Sr2Rh2Cu [Immm, #71] / r2SCAN / N_4d(E_F) of Sr in states/(eV·Sr atom) 0.28 / N_4d(E_F) of Rh in states/(eV·Rh atom) 0.51 / N_3d(E_F) of Cu in states/(eV·Cu atom) 0.17
WNi2Zn [P4/mmm] / r2SCAN / N_5d(E_F) of W in states/(eV·W atom) 0.87 / N_3d(E_F) of Ni in states/(eV·Ni atom) 0.62 / N_3d(E_F) of Zn in states/(eV·Zn atom) 0.009
YFe3Al9 [C2/m] / r2SCAN / N_4d(E_F) of Y in states/(eV·Y atom) 0.41 / N_3d(E_F) of Fe in states/(eV·Fe atom) 0.66 / N_3p(E_F) of Al in states/(eV·Al atom) 0.14
LaEuAu2 [P2_1/m, #11] / r2SCAN / N_5d(E_F) of La in states/(eV·La atom) 1.20 / N_4f(E_F) of La in states/(eV·La atom) 0.11 / N_5d(E_F) of Eu in states/(eV·Eu atom) 0.71 / N_4f(E_F) of Eu in states/(eV·Eu atom) 0.40 / N_5d(E_F) of Au in states/(eV·Au atom) 0.049
GdMn12 [Imm2, #44] / r2SCAN / N_5d(E_F) of Gd in states/(eV·Gd atom) 0.69 / N_4f(E_F) of Gd in states/(eV·Gd atom) 0.020 / N_3d(E_F) of Mn in states/(eV·Mn atom) 0.31
SrCaRhZn [R3m] / r2SCAN+rVV10 / N_4d(E_F) of Sr in states/(eV·Sr atom) 0.77 / N_3d(E_F) of Ca in states/(eV·Ca atom) 0.47 / N_4d(E_F) of Rh in states/(eV·Rh atom) 0.56 / N_3d(E_F) of Zn in states/(eV·Zn atom) 0.018
TaRhSi [Pnma, #62] / r2SCAN / N_5d(E_F) of Ta in states/(eV·Ta atom) 0.25 / N_4d(E_F) of Rh in states/(eV·Rh atom) 0.19 / N_3p(E_F) of Si in states/(eV·Si atom) 0.042
HoIrGe2 [Immm, #71] / r2SCAN / N_5d(E_F) of Ho in states/(eV·Ho atom) 0.37 / N_5d(E_F) of Ir in states/(eV·Ir atom) 0.29 / N_4s(E_F) of Ge in states/(eV·Ge atom) 0.021 / N_4p(E_F) of Ge in states/(eV·Ge atom) 0.18
CuCoSe6 [P-1, #2] / r2SCAN / N_3d(E_F) of Cu in states/(eV·Cu atom) 0.090 / N_3d(E_F) of Co in states/(eV·Co atom) 0.12 / N_4p(E_F) of Se in states/(eV·Se atom) 0.12
Sc4Pt2Cu [R-3m, #166] / r2SCAN / N_3d(E_F) of Sc in states/(eV·Sc atom) 0.73 / N_5d(E_F) of Pt in states/(eV·Pt atom) 0.15 / N_3d(E_F) of Cu in states/(eV·Cu atom) 0.18
Ti3Fe3Ge2Si [P-62m, #189] / r2SCAN / N_3d(E_F) of Ti in states/(eV·Ti atom) 0.70 / N_3d(E_F) of Fe in states/(eV·Fe atom) 0.56 / N_4s(E_F) of Ge in states/(eV·Ge atom) 0.006 / N_4p(E_F) of Ge in states/(eV·Ge atom) 0.12 / N_3p(E_F) of Si in states/(eV·Si atom) 0.17
HfFeSb [F-43m, #216] / r2SCAN / N_5d(E_F) of Hf in states/(eV·Hf atom) 0.26 / N_3d(E_F) of Fe in states/(eV·Fe atom) 0.74 / N_5s(E_F) of Sb in states/(eV·Sb atom) 0.007 / N_5p(E_F) of Sb in states/(eV·Sb atom) 0.051
TaNbS [P4/nmm, #129] / r2SCAN / N_5d(E_F) of Ta in states/(eV·Ta atom) 0.69 / N_4d(E_F) of Nb in states/(eV·Nb atom) 0.94 / N_3p(E_F) of S in states/(eV·S atom) 0.15
orthorhombic Ba2SmCu3O7 / r2SCAN / N_5d(E_F) of Ba in states/(eV·Ba atom) 0.015 / N_5d(E_F) of Sm in states/(eV·Sm atom) 0.009 / N_3d(E_F) of Cu in states/(eV·Cu atom) 0.32 / N_2p(E_F) of O in states/(eV·O atom) 0.22
CrFe4Co [P4/mmm] / r2SCAN / N_3d(E_F) of Cr in states/(eV·Cr atom) 1.34 / N_3d(E_F) of Fe in states/(eV·Fe atom) 0.50 / N_3d(E_F) of Co in states/(eV·Co atom) 0.23
CaRh6P4 [P-6m2] / r2SCAN / N_3d(E_F) of Ca in states/(eV·Ca atom) 0.19 / N_4d(E_F) of Rh in states/(eV·Rh atom) 0.60 / N_3p(E_F) of P in states/(eV·P atom) 0.27
Ti2NbRh2Al5 [P4/mbm, #127] / r2SCAN / N_3d(E_F) of Ti in states/(eV·Ti atom) 0.59 / N_4d(E_F) of Nb in states/(eV·Nb atom) 0.43 / N_4d(E_F) of Rh in states/(eV·Rh atom) 0.18 / N_3p(E_F) of Al in states/(eV·Al atom) 0.11
Ta4Mn3Ru [Pmmm, #47] / r2SCAN / N_5d(E_F) of Ta in states/(eV·Ta atom) 0.23 / N_3d(E_F) of Mn in states/(eV·Mn atom) 0.23 / N_4d(E_F) of Ru in states/(eV·Ru atom) 0.20
YNiGa5 [P4/mmm] / r2SCAN / N_4d(E_F) of Y in states/(eV·Y atom) 0.40 / N_3d(E_F) of Ni in states/(eV·Ni atom) 0.44 / N_4s(E_F) of Ga in states/(eV·Ga atom) 0.085 / N_4p(E_F) of Ga in states/(eV·Ga atom) 0.24
Ca2MgAg4Zn3 [P-4m2, #115] / r2SCAN / N_3d(E_F) of Ca in states/(eV·Ca atom) 0.56 / N_4d(E_F) of Ag in states/(eV·Ag atom) 0.035 / N_3d(E_F) of Zn in states/(eV·Zn atom) 0.005
CuSbSe2 [Pm, #6] / r2SCAN+rVV10 / N_3d(E_F) of Cu in states/(eV·Cu atom) 0.041 / N_5s(E_F) of Sb in states/(eV·Sb atom) 0.00 / N_5p(E_F) of Sb in states/(eV·Sb atom) 0.007 / N_4p(E_F) of Se in states/(eV·Se atom) 0.024
Ba2Pd2Zn3 [C2/m, #12] / r2SCAN / N_5d(E_F) of Ba in states/(eV·Ba atom) 0.71 / N_4d(E_F) of Pd in states/(eV·Pd atom) 0.12 / N_3d(E_F) of Zn in states/(eV·Zn atom) 0.007
LaCuGa [P6_3/mmc, #194] / r2SCAN / N_5d(E_F) of La in states/(eV·La atom) 0.88 / N_4f(E_F) of La in states/(eV·La atom) 0.11 / N_3d(E_F) of Cu in states/(eV·Cu atom) 0.14 / N_4s(E_F) of Ga in states/(eV·Ga atom) 0.015 / N_4p(E_F) of Ga in states/(eV·Ga atom) 0.96
Rh6GeB3 [P2_1/m, #11] / r2SCAN / N_4d(E_F) of Rh in states/(eV·Rh atom) 0.88 / N_4s(E_F) of Ge in states/(eV·Ge atom) 0.065 / N_4p(E_F) of Ge in states/(eV·Ge atom) 0.22 / N_2p(E_F) of B in states/(eV·B atom) 0.11
Zr4Ni3Rh [Pmm2, #25] / r2SCAN / N_4d(E_F) of Zr in states/(eV·Zr atom) 0.83 / N_3d(E_F) of Ni in states/(eV·Ni atom) 0.26 / N_4d(E_F) of Rh in states/(eV·Rh atom) 0.21
Mg4SnSb [P4/mmm] / r2SCAN / N_5s(E_F) of Sn in states/(eV·Sn atom) 0.022 / N_5p(E_F) of Sn in states/(eV·Sn atom) 0.088 / N_5s(E_F) of Sb in states/(eV·Sb atom) 0.073 / N_5p(E_F) of Sb in states/(eV·Sb atom) 0.084
Ag3TiF8 [C222] / r2SCAN / N_4d(E_F) of Ag in states/(eV·Ag atom) 1.06 / N_3d(E_F) of Ti in states/(eV·Ti atom) 0.067 / N_2p(E_F) of F in states/(eV·F atom) 0.17
Ca2Pt3AlSi4 [P-4m2] / r2SCAN / N_3d(E_F) of Ca in states/(eV·Ca atom) 0.28 / N_5d(E_F) of Pt in states/(eV·Pt atom) 0.23 / N_3p(E_F) of Al in states/(eV·Al atom) 0.16 / N_3p(E_F) of Si in states/(eV·Si atom) 0.38
Pd12CuAu6 [R-3, #148] / r2SCAN / N_4d(E_F) of Pd in states/(eV·Pd atom) 1.02 / N_3d(E_F) of Cu in states/(eV·Cu atom) 0.26 / N_5d(E_F) of Au in states/(eV·Au atom) 0.20
Ba12Pt5Ag [C2/m, #12] / r2SCAN+rVV10 / N_5d(E_F) of Ba in states/(eV·Ba atom) 0.55 / N_5d(E_F) of Pt in states/(eV·Pt atom) 0.036 / N_4d(E_F) of Ag in states/(eV·Ag atom) 0.010
Ba6P2NS [P2_1/c, #14] / r2SCAN+rVV10 / N_5d(E_F) of Ba in states/(eV·Ba atom) 0.31 / N_3p(E_F) of P in states/(eV·P atom) 0.096 / N_2p(E_F) of N in states/(eV·N atom) 0.057 / N_3p(E_F) of S in states/(eV·S atom) 0.042
Ca2FeO4 [I4_1/acd, #142] / r2SCAN+U / N_3d(E_F) of Ca in states/(eV·Ca atom) 0.010 / N_3d(E_F) of Fe in states/(eV·Fe atom) 0.16 / N_2p(E_F) of O in states/(eV·O atom) 0.11